- Mn3ZnC (Pm-3m): r2SCAN formation energy from the elements -0.12 eV per atom
- Sc3GeC (Pm-3m): r2SCAN+rVV10 formation energy from the elements -0.87 eV per atom
- YCu3Se3 (R-3): r2SCAN formation energy from the elements -0.87 eV per atom
- Gd3SbO7 (Cmcm): r2SCAN formation energy from the elements -3.16 eV per atom